Computed values

Q: What does HSE06 on r2SCAN geometries give for an O atom (bonded to 1 In, 1 Ga and 1 Zn; 2.70 Å from the defect) at an O vacancy holding two H (charge +2; as one H on metal and a hydroxyl; the missing O was bonded to 2 In and 1 Zn; nearest metals In at 2.0 Å, Zn at 2.5 Å, Zn at 2.8 Å, Zn at 3.7 Å and Ga at 4.0 Å) in low-density a-InGaZnO$_{4}$ (ρ = 4.75 g/cm³) (remark: such values missed their lab check; a learned potential made the glass; includes a lasting rearrangement of the glass)?
A: The quadrupole coupling C_Q of ¹⁷O is 4.90 MHz.